Computed values

## amorphous-SiO2/β-Ga2O3(-201) stack, mean line of the regular Ga atoms inside the β-Ga2O3 in a stack
r²SCAN ΔSCF on HSE06 geometries results
remark: one small model of the interface
difference of the Ga 2p binding energy from that of gaseous GaCl3 (the solid's counted from the valence band maximum of β-Ga2O3, and the gas's from the vacuum level): -10.66 eV

## amorphous InGaZnO4 capped with amorphous SiO2, mean line of the regular Ga atoms inside the amorphous InGaZnO4 in a stack
PBEsol ΔSCF on HSE06 geometries results
remark: one small model of the interface
Ga 2p binding energy relative to gas-phase GaCl3 (solid referenced to the valence band maximum of amorphous InGaZnO4, gas to the vacuum level): -10.08 eV